DFT results

Ti$_{30}$WMo$_6$N$_{39}$ (No. 162), rich: N
functional: r2SCAN
surface energy of the most stable facet and termination in the N-rich limit: 1.75 J/m²
N-rich-limit work function ϕ of the energetically favoured termination of the easiest-to-form face: 7.13 eV

CuSc$_7$Zr$_8$N$_{16}$ (No. 164), rich: N
functional: r2SCAN
surface energy of the most stable facet and termination in the N-rich limit: 1.64 J/m²
N-rich-limit work function ϕ of the energetically favoured termination of the easiest-to-form face: 6.03 eV

Al$_4$Mo$_5$ReN$_{12}$ (No. 38), rich: N
functional: r2SCAN
surface energy of the most stable facet and termination in the N-rich limit: 1.54 J/m²
N-rich-limit work function ϕ of the energetically favoured termination of the easiest-to-form face: 4.73 eV

Au$_3$Ti$_{10}$N$_9$ (No. 166)
functional: r2SCAN
surface energy of the most stable facet and termination in the N-rich limit: 0.87 J/m²
N-rich-limit work function ϕ of the energetically favoured termination of the easiest-to-form face: 4.88 eV

Re$_5$RuN$_2$ (No. 10)
functional: r2SCAN
surface energy of the most stable facet and termination in the N-rich limit: 1.14 J/m²
N-rich-limit work function ϕ of the energetically favoured termination of the easiest-to-form face: 6.25 eV

ZrN (P63/mmc), rich: N
functional: r2SCAN
surface energy of the most stable facet and termination in the N-rich limit: 1.78 J/m²
N-rich-limit work function ϕ of the energetically favoured termination of the easiest-to-form face: 3.58 eV

Zr$_7$PtB$_8$N$_2$ (No. 187), rich: N
functional: r2SCAN
surface energy of the most stable facet and termination in the N-rich limit: 1.86 J/m²
N-rich-limit work function ϕ of the energetically favoured termination of the easiest-to-form face: 3.93 eV

AlTi7N8 (Fm-3m)
functional: r2SCAN
surface energy of the most stable facet and termination in the N-rich limit: 1.32 J/m²
N-rich-limit work function ϕ of the energetically favoured termination of the easiest-to-form face: 3.11 eV

Ti3TaN4 (Pm-3m)
functional: r2SCAN
surface energy of the most stable facet and termination in the N-rich limit: 1.47 J/m²
N-rich-limit work function ϕ of the energetically favoured termination of the easiest-to-form face: 2.78 eV